monoclinic In3GaTe2Se2 (No. 5), -2.4% [001] uniaxial strain, lateral dimensions fixed by PBEsol → calculated band gap 0.00 eV
CSi13 (R3) by HSE03 → calculated band gap 1.12 eV
Co3ZnF8 (P2/m), +3% uniaxial strain along [010], other dimensions held by PBE → calculated band gap 0.53 eV
orthorhombic BaSi6N8 (No. 44), biaxial ε∥ = +0.5%, (100) plane by HSE06@PBE → calculated band gap 4.57 eV
rock-salt GeSe (Fm-3m) by PBE+SOC (remark: doubtful: so small a gap may close between the k-points) → calculated band gap 0.05 eV; vs experimental value: GeSe (orthorhombic, Pnma): band gap = 1.16 eV
orthorhombic Co3Pd3In2Bi2 (No. 25), at the lattice parameters of Co3Ag3In2Bi2 by r²SCAN → calculated band gap 0.00 eV
orthorhombic ordered AgCl0.6Br0.4 (No. 71) by GFN1-xTB (tight binding) → calculated band gap 1.70 eV
orthorhombic ordered Si0.5Sn0.5 (No. 51), biaxial ε∥ = +1.5%, (001) plane by rVV10 → calculated band gap 0.00 eV
tetragonal GeGa2Te4 (No. 119), at the lattice parameters of GeSb2Te4 by LDA → calculated band gap 0.00 eV
rhombohedral ordered Si0.5Ge0.5 (No. 166), uniaxial strain ∥ [0001]: +0.5% by GFN1-xTB (tight binding) (remark: doubtful: the gap is so narrow that the bands may be crossed or inverted) → calculated band gap 0.09 eV; vs experimental value: Si0.5Ge0.5 (alloy, amorphous): optical gap = 1.43 eV (film, hydrogenated a-Si,Ge:H, about 50 at.% Ge, magnetron sputtered, Tauc plot)
orthorhombic TiMo3Se8 (No. 44) by LAK → calculated band gap 0.00 eV
MgZnGe2O6 (R3) by revPBE → calculated band gap 2.84 eV